Calculated properties

[PBE+D3(BJ)] PtPdS4 (space group P2/m): mean spacing of the layers = 4.541 Å
[PET-OMat-S (machine-learned potential)] rock-salt hafnium nitride, (001)-oriented surface, 9.0 Å film: surface energy = 1.10 J/m²
[GGA-PBE] TiNiSi2, (100)-oriented film, about 8 Å thick (on the ordered crystal's own axes), with Nb for the outermost Ti: density of states within about 0.2 eV of the Fermi level = 0.525 states/eV per atom
[LDA] CsKSiF6 (space group No. 216): formation energy = -3.39 eV per atom
[LDA] tetragonal yttrium oxyfluoride, (100)-oriented surface, 7.6 Å film: electron affinity = 1.67 eV
[GGA-PBE] nickel monosilicide (NiSi), (100)-oriented film, about 8 Å thick: work function = 4.89 eV
[AM05] TlTiPSe5 (space group No. 12): formation energy = -0.59 eV per atom
[LDA] In2GaSb3Te9, sheet (remark: doubtful: the cell and its end members may not have kept one structure): energy of mixing from InSbTe3 and GaSbTe3 as such sheets = 0.191 meV/atom